formula, symmetry, system, theory, remark, result
CaGeSi, R3m, -, DFT (r2SCAN), -, atomic volume 23 Å³/atom
Li₂VMoO₄, C2/m, "(0 1 0) face, 6.9 Å film", DFT-PBEsol, -, WF 3.2 eV
ordered In₀.₂₅Ga₀.₇₅Se, P3m1, "point defect Al(In), 1 in 4", rVV10, -, substitutional energy -0.7 eV
ordered LaI₁.₅Br₁.₅, P3, "neutral point defect Br(I), 24-atom cell, from the pure elements", DFT-PBE, doubtful: it includes the strain energy of another functional's geometry, defect formation energy -0.7 eV
1T-titanium diselenide, P-3m1, "2D sheet, 1 layer", r2SCAN+D3(BJ), -, nearest-neighbor distance averaged over all atoms 2.550 Å; vertical height h between the lowest and highest atoms 3.054 Å; length of lattice vector a 3.538 Å
Ni₃Sn, P6₃/mmc, "(0001) face, 4.2 Å film", DFT-PBEsol, -, WF 4.8 eV
NbTi₃O₈, Cmmm, "neutral point defect V(Ti) (site 1 of 2), 24-atom cell, from the pure elements", DFT (r2SCAN), -, defect formation energy 10.6 eV
Sn₃SeTe₂, P-3m1, "(10-10) face, 3.8 Å film", DFT-PBE, -, WF 4.1 eV